Simulation summary

compound, symmetry, system, functional, remark, result
amorphous indium gallium zinc oxide with an atomic ratio of In:Ga:Zn = 4:1:1, -, "Ga atom (bonded to 5 O; 3.42 Å from the defect) at an O vacancy (charge +2; the missing O was bonded to 2 In and 2 Ga; nearest metals Ga at 2.2 Å, In at 2.3 Å, In at 2.5 Å, Ga at 2.8 Å and Zn at 3.3 Å)", HSE06 on r2SCAN geometries, "such values missed their lab check; a learned potential made the glass; includes a lasting rearrangement of the glass; the sign means little, as η is near 1", ⁷¹Ga C_Q 17.5 MHz
atomic O coadsorbed with 3.9 preadsorbed CH per nm² on Ir(111), -, 1.03 nm² cell, rev-vdW-DF2, this method missed its lab check on clean surfaces, ΔE_form (ref. H2O(g) and H2(g)) 0.69 eV; change in E_ads with respect to the pristine surface (positive = less strongly bound) 0.25 eV
V_O with added F near the a-SiO2/a-InGaZnO4 interface, -, 0.7 Å into the amorphous InGaZnO4 from interface 2, r2SCAN, one site in one model; shallow levels aren't counted, Fermi-level-independent charge state in the band gap of amorphous InGaZnO4 1 e
YAl3N4, Cm, "point defect C_N, an ordered alloy, on the 2a site with 2 Al + 2 Y neighbours at a mean 1.99 Å", DD-RSH-CAM, this method missed its lab check on levels, zero-phonon line (ZPL) for hole capture at q = -1 2.63 eV; Franck-Condon shift dFC for capture of a hole by a center of charge -1 0.57 eV; average phonon energy ⟨ħω⟩ for hole trapping at a defect of charge -1 71 meV; Huang–Rhys factor (lower bound) for hole capture in the -1 charge state 8.1; classical energy barrier for hole capture by multiphonon emission at charge -1 1.85 eV; photoluminescence peak energy for radiative recombination of a valence-band hole with the defect in charge state -1 2.06 eV
cubic zinc-blende Ga0.75Sc0.25N with 4.17% of the cations substituted by La, -, "stress-free, one quasi-random Ga34Sc12La2N48 cell", r2SCAN+rVV10, -, cell volume divided by the number of cation sites 24.76 Å³
a 5-atom Pd cluster on Ru(0001), -, "lowest form found, unreacted with the surface", RPBE, the same calculation in r2SCAN+rVV10 missed its lab check; this method wrongly makes the bulk metal magnetic, "E_f/atom, referenced to the bulk metal -0.17 eV"
4H-SiC, P63mc, "Cl on C's site, 4H polytype, charge +2, spin 1/2, on the hexagonal site of C, about Cs symmetry, nucleus: Si with 3 C at 1.83 Å, 1 Cl at 2.50 Å and 3 Si at 2.62 to 2.63 Å, with the most spin", PBEsol on HSE06 geometries, the isotropic part lacks core polarization, isotropic hyperfine interaction with the ²⁹Si nucleus -91.4 MHz; anisotropic ²⁹Si hyperfine constant b (A∥ = a + 2b) -36.7 MHz
pristine (001) facet of C54-type TiSi2, -, "C atom (bonded to 2 O and C, and to Si of the surface) of intact adsorbed EtCOOH, coverage 0.64 per nm²", r2SCAN ΔSCF on r2SCAN+rVV10 geometries, "its lab check passed, but had no case like this; the thin slab distorts; the surface is metastable, as it has a lower form; a bond of the surface opens", C 1s XPS peak position on a Fermi-referenced binding-energy scale calibrated with one measured line 287.22 eV